DFT results

LuFeNO [P4/mmm] was studied in DFT-HSE06, where its formation energy per atom equals -1.73 eV/atom. Within DFT-r2SCAN, InGa3BNP4 [Cm] is found to have a formation energy per atom of -0.29 eV/atom. Within DFT (LDA), Hf6CuAg5 [Cmm2] (remark: doubtful: it includes the strain energy of another functional's geometry) is found to have a formation energy per atom of -0.12 eV/atom. ZrNbZn6 [P4/mmm] was studied in optB88-vdW, where its formation energy per atom equals -0.30 eV/atom. CSi2 [C2/m] was studied in DFT-HSE06 (remark: doubtful: it includes the strain energy of another functional's geometry), where its formation energy per atom equals 0.26 eV/atom. Zr2TaC3 [P-3m1] was studied in DFT (LDA), where its formation energy per atom equals -0.88 eV/atom. YScCSe [P63mc] was studied in DFT (LDA), where its formation energy per atom equals -1.24 eV/atom. HfTaVSi6 [P2] was studied in BEEF-vdW, where its formation energy per atom equals -0.43 eV/atom.